First-principles data

Zn₂TiF₈ (space group C2/m, no. 12) by DFT-r2SCAN -> calculated electronic band gap 3.97 eV
Mg₃Ir₂H₁₂ (space group Cm, no. 8) by DFT-r2SCAN -> calculated electronic band gap 3.73 eV
Ca₃CuSi₃ (space group C2/m, no. 12) by DFT-r2SCAN -> calculated electronic band gap 0.00 eV
SrAg₂GeF₈ (space group P2/m, no. 10) by DFT-HSE06 -> calculated electronic band gap 3.70 eV
NaBa₃NpO₆ (space group R3̄c, no. 167) by DFT-HSE06 -> calculated electronic band gap 3.09 eV
ScCm2TaO7 (space group Imma) by DFT-HSE06 -> calculated electronic band gap 4.31 eV
C₆H₁₃NO₄ (space group P2/c, no. 13) by DFT-HSE06 -> calculated electronic band gap 5.46 eV
La₄RuSeS₂ (space group P2/m, no. 10) by DFT-HSE06 -> calculated electronic band gap 0.00 eV